We ran r2SCAN+rVV10 on the reaction Hf(OiPr)4 → Hf(OiPr)3* + OiPr* (Hf(OiPr)4 = tetraisopropoxohafnium) at a full inhibitor layer of acetic acid (bound by AcOH → C2H3O2* + ½ H2; 6.7 per nm²), less one molecule per cell, on bare Cu(111) (1.48 nm² cell) (remark: the inhibitors move aside, over an unknown barrier) and found that its reacting Hf-O distance at the transition state is 2.96 Å and its reacting O-Cu distance at the transition state is 2.08 Å.

When the reaction [C6H6O3P]* + Ru(tmm)(CO)3 → [C6H6O3P]Ru(tmm)(CO)2* + CO (Ru(tmm)(CO)3 = tricarbonyl(trimethylenemethane)ruthenium) at a full inhibitor layer of phenylphosphonic acid (bound by PhPO3H2 → PC6H6O3* + ½ H2; 4.5 per nm²) on bare TiN(100) slab (1.78 nm² cell) is calculated with r2SCAN+rVV10 (remark: not checked against measurements; from a constrained structure, not a true saddle; its electronic state is in doubt), the activation barrier (from the adsorbed state) is 5.66 eV.

When bis(cyclopentadienyl)ruthenium adsorbed on α-cristobalite SiO2(101) with 4.9 Cl per nm² (1.63 nm² cell) is calculated with optB88-vdW//r2SCAN+rVV10 (remark: not checked against measurements), the molecular adsorption energy (negative if bound) is -0.63 eV.

When bis(cyclopentadienyl)dihydridomolybdenum adsorbed on amorphous HfO$_{2}$ with 6.7 OH per 100 Å² of surface (1.19 nm² cell, gas at 10 Pa) is calculated with transition-state theory on r2SCAN+rVV10 (remark: not checked against measurements; one patch of a glass that a learned potential made), the log10 of the equilibrium fractional coverage by the intact molecule, ignoring reactions (250 °C) is -1.3.

When HfCl4 adsorbed on a full inhibitor layer of octylphosphonic acid (bound by OctPO3H2 → PC8H18O3* + ½ H2; 5.7 per nm²), less one molecule per cell, on pristine Ru(0001) (1.57 nm² cell, gas at 10 Pa) is calculated with transition-state theory on r2SCAN+rVV10 (remark: not checked against measurements; the adsorbed precursor has a lower state, perhaps behind a barrier; the reference layer relaxed to a lower form; with estimated vibrations), the log10 of the equilibrium fractional coverage by the intact molecule, ignoring reactions (250 °C) is -7.4.

When the reaction Hf(NMe2)4 → Hf(NMe2)3* + NMe2* (Hf(NMe2)4 = tetrakis(dimethylamido)hafnium) at a full inhibitor layer of butanethiol (bound by BuSH → C4H9S* + ½ H2; 6.1 per nm²) on pristine W(110) (1.48 nm² cell, gas at 10 Pa) is calculated with transition-state theory on rev-vdW-DF2//r2SCAN+rVV10 (remark: not checked against measurements; from a constrained structure, not a true saddle; the final products' energy is unknown; with estimated vibrations), the log10 of the net rate per site in s⁻¹, ignoring competing reactions (150 °C) is -111.3, the log10 of the net rate per site in s⁻¹, ignoring competing reactions (250 °C) is -91.4 and the log10 of the net rate per site in s⁻¹, ignoring competing reactions (350 °C) is -77.8.